Te-site-doped CdTe (F-43m) with 4.5×10²⁰ Cl atoms per cm³ (3.12% of that sublattice) (periodic doping, neutral charge state, lattice vectors held at pristine r2SCAN+rVV10 values, SOC off) was studied in HSE06 on r2SCAN geometries (remark: not checked against measurements; the Fermi level is uncertain; the sampled k-points may miss some valleys), where its Fermi level relative to the conduction band minimum equals 0.993 eV.